1. YScIrZn(110) slab (F-43m, no. 216), 7.1 Å thick: r2SCAN meta-GGA mean distance to the nearest neighbour 2.825 Å, distance between the film's outermost nuclei 5.067 Å, shortest distance between two atoms 2.687 Å
2. Ba2AuIn3Al4 (P-4m2, no. 115), neutral vacancy on the Ba sublattice (V_Ba), 30-atom supercell, referenced to the pure elements: r2SCAN meta-GGA formation energy 3.46 eV
3. HgZn3Te4 (Pmn21), Ga substituting for Hg, 1 in 4: r2SCAN meta-GGA (remark: doubtful) substitution energy 0.49 eV
4. NaLi5Te2F2 (I4/mmm, no. 139): TASK (remark: doubtful) hole mass (harmonic mean over directions) 0.414 m_e
5. CoNi2Al2, slab model of the (10-11) surface, slab thickness of about 9 Å, indexed in the ordered cell, Al atoms nearest the surface replaced with Si: HSE06 hybrid DFT density of states within about 0.2 eV of the Fermi level 0.244 states/eV per atom, spin polarisation near the Fermi level 10.86 %, largest spin moment on one atom 1.621 μB
6. Ni10Al2Se3S (Amm2, no. 38): r2SCAN+rVV10 mean distance from S to its 4 nearest neighbours 2.174 Å
7. Mg2FeCo3 (R-3m, no. 166), neutral vacancy on the Fe sublattice (V_Fe), 24-atom supercell, referenced to the pure elements: r2SCAN+rVV10 formation energy 1.48 eV
8. Y2CI2 (R-3m, no. 166), free-standing 2D crystal, layer count 1: PET-OMAD-S+D3(BJ) (machine-learned potential) cleavage energy 0.52 J/m2
9. MnSb2O6 (P-31m), (11-20) surface, 7.8 Å film: HSE06 hybrid DFT electron affinity 5.66 eV
10. LiBa4Ta3O12 (Im-3m, no. 229), neutral vacancy on the Ba sublattice (V_Ba), 40-atom supercell, referenced to the pure elements: r2SCAN+D3(BJ)-ATM formation energy 9.90 eV
11. W2RuNi, slab model of the (100) surface, approximately 8 Å in thickness, {110}-oriented in the parent tetragonal frame, rhodium in place of the outermost nickel: vdW-DF3-opt2 theoretical band gap 0.00 eV
12. Ti3Ir2Pd (P4/mmm, no. 123): DFT (PBEsol) density of states within about 0.2 eV of the Fermi level 1.097 states/eV per atom, shear modulus (Hill average) 74.09 GPa, Young's modulus (Hill average) 199.5 GPa, elastic constant C11 327.7 GPa, elastic constant C12 149.1 GPa, elastic constant C13 172.3 GPa